At the r²SCAN level, Mg3Ag2Ga2 in Immm shows a unscreened plasma energy of free electrons of 6.41 eV, a least unscreened plasma energy over polarisations of 5.39 eV, a lowest plasmon of 10.99 eV, a plasmonic quality −ε1/ε2 at 633 nm of 0.60, a sunlight absorbed by an opaque piece of 24 % and a daylight through a 10 nm film of 15 %.
According to r²SCAN, TaNb14Ru in P4/mmm has a unscreened plasma energy of free electrons of 6.99 eV, a lowest plasmon of 10.59 eV, a plasmonic quality −ε1/ε2 at 633 nm of 0.15, a sunlight absorbed by an opaque piece of 31 %, a daylight through a 10 nm film of 18 % and a width of hyperbolic range of 0.00 eV.